Computed values

Y5IrZn4 in P4/mmm, (110) surface, 9.9 Å film / r2SCAN / density of states within about 0.2 eV of the Fermi level 0.752 states/eV per atom
PtIn5 in I4/mcm, tetragonal, (100)-oriented surface, 10.5 Å thick / BEEF-vdW / density of states within about 0.2 eV of the Fermi level 0.550 states/eV per atom
ordered In0.5Ga0.5Se0.25Te0.75 in P3m1, trigonal / r2SCAN50 (remark: doubtful) / calculated widest gap near the Fermi level 2.185 eV / calculated gap between filled and empty levels 2.185 eV
Ag7AuAl6 in Amm2, orthorhombic / PBEsol / density 8.209 g/cm³ / mean distance to the nearest neighbour 2.698 Å / lattice constant a 4.787 Å / lattice constant b 4.788 Å / lattice constant c 19.66 Å / mean distance from Au to its 10 nearest neighbours 2.800 Å